DFT results

[LAK on r2SCAN geometries] glassy InGaZnO₄, Zn atom (neighbours O at 1.90, 1.97 and 2.03 Å; H at 1.71 Å; nearest metal Ga at 2.93 Å; 1.71 Å from the defect) at an O vacancy holding two H (charge 0; as two H on metals; the missing O was bonded to 2 In, 1 Ga and 1 Zn; nearest metals In at 2.1 Å, Zn at 2.2 Å, Ga at 2.3 Å, In at 2.6 Å and Zn at 3.0 Å) (remark: such values missed their lab check; a learned potential made the glass): ⁶⁷Zn quadrupole coupling constant (C_Q) = -22.2 MHz, EFG asymmetry parameter η = 0.47